Calculated properties

Q: What does PBEsol give for Fe4Pt3Pd (P-1, triclinic)?
A: The DOS within ~0.4 eV of EF is 0.765 states/eV per atom, the near-EF spin polarization is -33.83 % and the max. atomic spin moment ms is 2.935 μB.

Task: estimate the r²SCAN result for Ga on the B site in Mg2CrRh5B2 (P4/mbm, tetragonal) (1 in 8) (remark: not the ground state).
Answer: DOS within ~0.4 eV of EF 0.471 states/eV per atom, near-EF spin polarization 37.50 %, net spin magnetization integrated over the cell 10.86 μB and max. atomic spin moment ms 2.939 μB

Q: What does HSE06 give for Si on the Al site in Sc2Co3Al (R-3m, rhombohedral) (1 in 4)?
A: The DOS within ~0.4 eV of EF is 0.617 states/eV per atom.

Task: estimate the HSE06 result for Pt substituting for Ni in ScTiNi2 (P4/mmm) (25% Pt).
Answer: DOS within ~0.4 eV of EF 0.537 states/eV per atom

Task: estimate the HSE06 result for Ti3PtSe6 (R-3, rhombohedral) (remark: doubtful: the average over energy may be far from the value at the Fermi level itself, and can even change the other way).
Answer: DOS within ~0.4 eV of EF 0.338 states/eV per atom

Q: What does PBEsol give for La2Zn4InGa (Pmm2)?
A: The DOS within ~0.4 eV of EF is 0.457 states/eV per atom and the energy relative to the composition-weighted average of LaZn2In and LaZn2Ga in their Pmma forms is 11.24 meV atom⁻¹.

Q: What does PBEsol give for Hf2ZrIr9 (P4/mmm)?
A: The DOS within ~0.4 eV of EF is 0.720 states/eV per atom, the Voigt–Reuss–Hill shear modulus is 165.4 GPa, the Hill-averaged Young's modulus is 420.0 GPa, the c11 is 442.9 GPa, the c12 is 232.1 GPa and the c13 is 236.1 GPa.

Q: What does r²SCAN give for YTi6Sn4 (R-3m, rhombohedral)?
A: The DOS within ~0.4 eV of EF is 1.135 states/eV per atom.

Q: What does PBEsol give for Zn substituting for Co in HfIrCoIn (F-43m) (1 in 8) (remark: doubtful)?
A: The DOS within ~0.4 eV of EF is 0.463 states/eV per atom, the near-EF spin polarization is 12.12 %, the net spin magnetization integrated over the cell is 6.11 μB and the max. atomic spin moment ms is 1.091 μB.

Task: estimate the optB88-vdW result for Pd substituting for Ni in NiSeS (P213) (1 in 8).
Answer: DOS within ~0.4 eV of EF 0.682 states/eV per atom

Q: What does r2SCAN-L give for Te on the P site (4-fold site) in Y2Ir4CuP3 (P-4m2, tetragonal) (1 in 12) (remark: doubtful: the average over energy may be far from the value at the Fermi level itself, and can even change the other way)?
A: The DOS within ~0.4 eV of EF is 0.372 states/eV per atom.

Q: What does vdW-DF-C09 give for Nb on the Ti site in Ti3Si (Pm-3n, cubic) (1 in 24)?
A: The DOS within ~0.4 eV of EF is 1.400 states/eV per atom.

Q: What does PBEsol give for Ti on the Sc site (8-fold site) in Sc4AgZnGa2 (R-3m, rhombohedral) (1 in 16)?
A: The DOS within ~0.4 eV of EF is 0.737 states/eV per atom, the near-EF spin polarization is 1.23 % and the max. atomic spin moment ms is 0.812 μB.

Q: What does vdW-DF2 give for ZrW4O12 (I4/mmm)?
A: The DOS within ~0.4 eV of EF is 0.329 states/eV per atom.

Task: estimate the r2SCAN+rVV10 result for Bi substituting for Si in Zr6MnSi2 (P-62m) (16.7% Bi).
Answer: DOS within ~0.4 eV of EF 0.984 states/eV per atom

Q: What does LAK give for La2RuRhGe4 (Pm)?
A: The DOS within ~0.4 eV of EF is 0.362 states/eV per atom.